Calculated properties

r²SCAN predicts that ScZr₃Fe₈ in #160 has a cell volume per atom of 15 Å^3/atom.

r²SCAN gives LiCu₂Zn₃ in #164 a cell volume per atom of 13 Å^3/atom.

r²SCAN gives Ba₄Ti₃Si₃O₁₆ in #36 a cell volume per atom of 15 Å^3/atom.

r²SCAN+rVV10 gives BaCd₂P₂ in #164 a cell volume per atom of 25 Å^3/atom.

r²SCAN predicts that SrAg3Bi2 in P-3m1 has a cell volume per atom of 26 Å^3/atom.

r²SCAN predicts that KNaB2O4 in R3 has a cell volume per atom of 13 Å^3/atom.

r²SCAN+rVV10 gives K2PtP2 in Cmcm a cell volume per atom of 27 Å^3/atom.

r²SCAN predicts that ordered Ba₀.₂₅Sr₀.₇₅Cu₂O₄ in #65 has a cell volume per atom of 14 Å^3/atom.